DFT results

Formula & Space group & Method & Harmonic mean of the directional hole effective masses [m_0] \\
\hline
Al₂InAsP₂ & Cm & r2SCAN meta-GGA & 0.291 \\